GaN (gallium nitride), Sn_Ga–Li_Ga pair, charge 0, spin 1/2, about C1 symmetry, nucleus: Ga with 4 N at 1.94 to 1.95 Å, 3.51 Å from the atom with the most spin
functional: r2SCAN on HSE06 geometries
nuclear quadrupole coupling constant (NQCC) of gallium-69: 1.20 MHz
net spin within the atom's Voronoi cell: -0.002 electrons